HSE gives S substituting for O adjacent to Ti substituting for Hf in baddeleyite-type HfO₂ (charge +1, spin 1/2, on the O site with 3 Hf at a mean 2.08 Å, about C1 symmetry, nucleus: O with 2 Hf at 2.06 to 2.09 Å, 1 Ti at 2.19 Å and 1 S at 2.27 Å, 2.27 Å from the atom with the most spin) (remark: this charge is never the stable one) a principal component of A(¹⁷O) with the smallest absolute value of -10.3 MHz, a ¹⁷O HFC principal value Aii (second largest in magnitude) of -11.8 MHz, a principal component of A(¹⁷O) with the largest absolute value of -167 MHz and an A_iso^core(¹⁷O) of 44.9 MHz.
HSE gives Cl substituting for O adjacent to La substituting for Zr in monoclinic ZrO₂ (charge +1, spin 1/2, on the O site with 3 Zr at a mean 2.09 Å, about C1 symmetry, nucleus: O with 4 Zr at 2.17 to 2.28 Å, 2.8 Å from the atom with the most spin) (remark: this charge is never the stable one) a principal component of A(¹⁷O) with the smallest absolute value of -1.00 MHz, a ¹⁷O HFC principal value Aii (second largest in magnitude) of -1.06 MHz, a principal component of A(¹⁷O) with the largest absolute value of -13.7 MHz and an A_iso^core(¹⁷O) of 3.30 MHz.
HSE gives N substituting for O adjacent to a La vacancy defect in hexagonal La₂O₃ (charge -3, spin 1/2, on the O site with 6 La at a mean 2.73 Å, about C1 symmetry, nucleus: O with 4 La at 2.36 to 2.44 Å, 4.72 Å from the atom with the most spin) a principal component of A(¹⁷O) with the smallest absolute value of -6.28 MHz, a ¹⁷O HFC principal value Aii (second largest in magnitude) of -6.31 MHz, a principal component of A(¹⁷O) with the largest absolute value of -16.3 MHz and an A_iso^core(¹⁷O) of 2.68 MHz.
HSE gives Ga substituting for Mg adjacent to Sc substituting for Mg in cubic MgO (space group Fm-3m) (charge -1, spin 1/2, about C2v symmetry, nucleus: O with 5 Mg at 2.07 to 2.12 Å and 1 Sc at 2.32 Å, 2.32 Å from the atom with the most spin, mean of 2 alike) a principal component of A(¹⁷O) with the smallest absolute value of -0.57 MHz, a ¹⁷O HFC principal value Aii (second largest in magnitude) of 1.68 MHz, a principal component of A(¹⁷O) with the largest absolute value of 2.18 MHz and an A_iso^core(¹⁷O) of 0.16 MHz.
HSE gives N substituting for O adjacent to an interstitial H atom in bixbyite Y₂O₃ (charge +1, spin 1/2, about C1 symmetry, nucleus: O with 4 Y at 2.17 to 2.35 Å, 4.6 Å from the atom with the most spin) (remark: this charge is never the stable one) a principal component of A(¹⁷O) with the smallest absolute value of -0.21 MHz, a ¹⁷O HFC principal value Aii (second largest in magnitude) of -0.30 MHz, a principal component of A(¹⁷O) with the largest absolute value of -6.44 MHz and an A_iso^core(¹⁷O) of 1.68 MHz.
HSE gives Hf substituting for Al adjacent to an Al vacancy defect in θ-Al₂O₃ (charge +1, spin 3/2, on the Al site with 4 O at a mean 1.77 Å and the Al site with 4 O at a mean 1.77 Å, about Cs symmetry, nucleus: O with 3 Al at 1.77 to 1.97 Å, 3.81 Å from the atom with the most spin) (remark: the ground state is unsure) a principal component of A(¹⁷O) with the smallest absolute value of -4.43 MHz, a ¹⁷O HFC principal value Aii (second largest in magnitude) of -4.57 MHz, a principal component of A(¹⁷O) with the largest absolute value of -40.9 MHz and an A_iso^core(¹⁷O) of 10.1 MHz.
HSE predicts that Rh substituting for Ga in monoclinic InGaZnO₄ (space group P2/m) (Ga and Zn ordered in rows, charge -1, spin 1/2, about Cs symmetry, nucleus: O with 2 Ga at 1.87 to 2.15 Å and 2 Zn at 1.99 Å, 3.67 Å from the atom with the most spin) has a principal component of A(¹⁷O) with the smallest absolute value of -7.22 MHz, a ¹⁷O HFC principal value Aii (second largest in magnitude) of -7.25 MHz, a principal component of A(¹⁷O) with the largest absolute value of -10.6 MHz and an A_iso^core(¹⁷O) of 0.66 MHz.
HSE predicts that F substituting for O adjacent to Hf substituting for Si in alpha-quartz SiO₂ (charge 0, spin 1/2, about C1 symmetry, nucleus: O with 2 Si at 1.61 to 1.62 Å, 1.61 Å from the atom with the most spin) (remark: this charge is never the stable one) has a principal component of A(¹⁷O) with the smallest absolute value of -22.5 MHz, a ¹⁷O HFC principal value Aii (second largest in magnitude) of -22.8 MHz, a principal component of A(¹⁷O) with the largest absolute value of -38.0 MHz and an A_iso^core(¹⁷O) of 3.39 MHz.
HSE predicts that Ni on Ti's site in rutile TiO2 (space group P42/mnm) (charge +2, spin 1, about Cs symmetry, nucleus: O with 1 Ni at 1.87 Å and 2 Ti at 1.92 to 2.09 Å, 2.62 Å from the atom with the most spin) (remark: a lower, rearranged state exists; the ground state is unsure) has a principal component of A(¹⁷O) with the smallest absolute value of -1.17 MHz, a ¹⁷O HFC principal value Aii (second largest in magnitude) of -5.61 MHz, a principal component of A(¹⁷O) with the largest absolute value of -10.5 MHz and an A_iso^core(¹⁷O) of 3.25 MHz.
HSE predicts that Ir substituting for Ti in antiferrodistortive SrTiO₃ (charge +2, spin 3/2, about C1 symmetry, nucleus: O with 2 Ti at 1.87 to 2.05 Å and 2 Sr at 2.67 to 2.69 Å, 4.28 Å from the atom with the most spin, mean of 2 alike) (remark: some of the distortion may be the host's own) has a principal component of A(¹⁷O) with the smallest absolute value of 0.17 MHz, a ¹⁷O HFC principal value Aii (second largest in magnitude) of 0.19 MHz, a principal component of A(¹⁷O) with the largest absolute value of -1.70 MHz and an A_iso^core(¹⁷O) of 0.44 MHz.
HSE predicts that Ge on C's site next to O on C's site in C (space group Fd-3m) (charge +1, spin 1/2, about Cs symmetry, nucleus: O with 2 C at 1.47 Å and 1 Ge at 1.77 Å, part of the defect, 2.09 Å from the atom with the most spin) has a principal component of A(¹⁷O) with the smallest absolute value of -191 MHz, a ¹⁷O HFC principal value Aii (second largest in magnitude) of -191 MHz, a principal component of A(¹⁷O) with the largest absolute value of -226 MHz and an A_iso^core(¹⁷O) of 5.86 MHz.
HSE predicts that Pt on Hf's site in HfZrO4 (space group Pc) (polar orthorhombic phase, Hf and Zr in alternate (001) planes, charge +1, spin 1/2, about C1 symmetry, nucleus: O with 1 Pt at 1.92 Å, 1 Zr at 2.38 Å and 1 Hf at 2.43 Å, with the most spin) has a principal component of A(¹⁷O) with the smallest absolute value of 44.5 MHz, a ¹⁷O HFC principal value Aii (second largest in magnitude) of 48.2 MHz, a principal component of A(¹⁷O) with the largest absolute value of -237 MHz and an A_iso^core(¹⁷O) of 82.5 MHz.
HSE predicts that Hf on Ga's site next to a vacancy of Ga in β-Ga2O3 (space group C2/m) (charge 0, spin 1, on the Ga site with 4 O at a mean 1.84 Å and the Ga site with 4 O at a mean 1.84 Å, about C2h symmetry, nucleus: O with 4 Ga at 1.88 to 2.10 Å, 2.77 Å from the atom with the most spin, mean of 4 alike) has a principal component of A(¹⁷O) with the smallest absolute value of 0.39 MHz, a ¹⁷O HFC principal value Aii (second largest in magnitude) of 0.40 MHz, a principal component of A(¹⁷O) with the largest absolute value of -6.12 MHz and an A_iso^core(¹⁷O) of 1.67 MHz.
HSE gives F substituting for O adjacent to an O vacancy defect in rutile GeO₂ (charge 0, spin 1/2, about C2v symmetry, nucleus: O with 3 Ge at 1.87 to 1.92 Å, 3.48 Å from the atom with the most spin, mean of 4 alike) a principal component of A(¹⁷O) with the smallest absolute value of -2.17 MHz, a ¹⁷O HFC principal value Aii (second largest in magnitude) of -2.30 MHz, a principal component of A(¹⁷O) with the largest absolute value of -2.90 MHz and an A_iso^core(¹⁷O) of -0.03 MHz.
HSE predicts that O substituting for As adjacent to Se substituting for As in zinc-blende GaAs (space group F-43m) (charge +1, spin 1/2, about Cs symmetry, nucleus: O with 3 Ga at 2.01 to 2.02 Å, part of the defect, 2.98 Å from the atom with the most spin) (remark: this charge is never the stable one) has a principal component of A(¹⁷O) with the smallest absolute value of -92.2 MHz, a ¹⁷O HFC principal value Aii (second largest in magnitude) of -92.4 MHz, a principal component of A(¹⁷O) with the largest absolute value of -114 MHz and an A_iso^core(¹⁷O) of 4.27 MHz.
HSE gives a vacancy of O next to interstitial H in ZrSiO4 (space group I41/amd) (charge -2, spin 1/2, about C1 symmetry, nucleus: O with 1 Si at 1.72 Å and 2 Zr at 2.11 to 2.23 Å, 3.81 Å from the atom with the most spin) a principal component of A(¹⁷O) with the smallest absolute value of -14.5 MHz, a ¹⁷O HFC principal value Aii (second largest in magnitude) of -14.6 MHz, a principal component of A(¹⁷O) with the largest absolute value of -19.9 MHz and an A_iso^core(¹⁷O) of 1.02 MHz.
HSE predicts that Zn substituting for Sn adjacent to Zn substituting for Sn in rutile SnO₂ (charge -3, spin 1/2, about Cs symmetry, nucleus: O with 1 Sn at 2.10 Å and 2 Zn at 2.15 to 2.21 Å, with the most spin) has a principal component of A(¹⁷O) with the smallest absolute value of 85.9 MHz, a ¹⁷O HFC principal value Aii (second largest in magnitude) of 89.1 MHz, a principal component of A(¹⁷O) with the largest absolute value of -319 MHz and an A_iso^core(¹⁷O) of 117 MHz.
HSE predicts that Sc substituting for Si adjacent to an interstitial O atom in 4H-SiC (4H polytype, charge 0, spin 1/2, on the quasi-cubic site of Si, about Cs symmetry, nucleus: O with 1 C at 1.36 Å, 1 Si at 1.66 Å and 1 Sc at 2.03 Å, part of the defect, 1.36 Å from the atom with the most spin) has a principal component of A(¹⁷O) with the smallest absolute value of 0.81 MHz, a ¹⁷O HFC principal value Aii (second largest in magnitude) of 2.00 MHz, a principal component of A(¹⁷O) with the largest absolute value of -38.2 MHz and an A_iso^core(¹⁷O) of 8.91 MHz.
HSE gives Al substituting for Si adjacent to an interstitial H atom in tetragonal HfSiO₄ (space group I4₁/amd) (charge +1, spin 1/2, about C1 symmetry, nucleus: O with 1 Al at 1.81 Å and 2 Hf at 2.20 to 2.33 Å, with the most spin) a principal component of A(¹⁷O) with the smallest absolute value of 74.9 MHz, a ¹⁷O HFC principal value Aii (second largest in magnitude) of 76.8 MHz, a principal component of A(¹⁷O) with the largest absolute value of -298 MHz and an A_iso^core(¹⁷O) of 105 MHz.
HSE gives Rh substituting for Zn in wurtzite ZnO (charge +2, spin 1/2, about Cs symmetry, nucleus: O with 4 Zn at 1.94 to 1.98 Å, 4.95 Å from the atom with the most spin, mean of 2 alike) a principal component of A(¹⁷O) with the smallest absolute value of -1.70 MHz, a ¹⁷O HFC principal value Aii (second largest in magnitude) of -1.71 MHz, a principal component of A(¹⁷O) with the largest absolute value of -5.74 MHz and an A_iso^core(¹⁷O) of 1.07 MHz.